Within HSE06+D3, H2Sb2ZrO6 (space group P-3m1) (remark: without LO-TO splitting) is found to have an ω_max(Γ) of 2080 cm⁻¹.
RhCuAl (space group P-3m1) was studied in r²SCAN-L, where its E_form equals -0.56 eV per atom.
MgZn3S2Se2 (space group R3m) was studied in DFT-PBEsol (remark: without LO-TO splitting), where its ω_max(Γ) equals 313 cm⁻¹.
Within DFT-PBEsol, ScRhCuAu (space group Pmmm, No. 47) is found to have a density of states N(E) averaged over approximately EF ± 0.2 eV of 0.136 states/eV per atom, a modulus of rigidity (Hill average) of 71.89 GPa, an aggregate Young's modulus Y (VRH) of 188.7 GPa, a direction-averaged Drude plasma frequency of 3.129 eV, an orientationally averaged ρλ figure of merit of 35.34 10⁻¹⁶ Ω m² and a VRH Poisson's ratio of 0.312.
Cu2GeSTe2 (space group Imm2) (-1.5% uniaxial strain along [001]) was studied in DFT-r2SCAN, where its volume per atom equals 23.7 Å3/atom.
Within QSGW, tellurium (space group P3_121, No. 152) (uniaxially strained by +0.5% along [0001]) is found to have a calculated band-gap energy of 1.12 eV. Experiment gives unstrained Te (P3121) a band gap of 0.33 eV (0 K).
PdPt5Fe2 (space group I4/mmm) was studied in DFT-PBEsol (remark: not the ground state), where its wavenumber of the lowest-lying optical phonon at the Brillouin zone centre (negative if imaginary) equals 56.79 cm⁻¹.
CoRu3Pd4Si4 (space group I-42m, No. 121) was studied in AM05 (remark: doubtful: it includes the strain energy of another functional's geometry), where its E_form equals -0.41 eV per atom.
Within MACE-MPA-0 (machine-learned potential), CsKNaAs (space group P-3m1) (remark: without LO-TO splitting) is found to have an ω_max(Γ) of 151 cm⁻¹.
SnZrCl6 (space group R-3, No. 148) was studied in DFT (LDA), where its electron effective mass m* equals 0.62 m_e.
Within DFT-PBEsol, Y3Sb2S (space group P-3m1, No. 164) is found to have a volume per atom of 25.7 Å3/atom.
CaSn3Se4 (space group Cmmm, No. 65) was studied in DFT-PBEsol, where its bulk modulus B equals 55 GPa.
Within DD-RSH-CAM, CaRe2O8 (space group P-3m1) is found to have a calculated min. direct gap of 7.847 eV.
Ti8PbGe3 (space group Imm2) was studied in MACE-MPA-0 (machine-learned potential), where its volume per atom equals 16.6 Å3/atom.
Within N12, Ag2HgPbTe4 (space group I-42m, No. 121) is found to have a volume per atom of 34.4 Å3/atom.
Within SevenNet-0 (machine-learned potential), LaZrPd2Ge2 (space group P-3m1) is found to have an E_form of -0.92 eV per atom.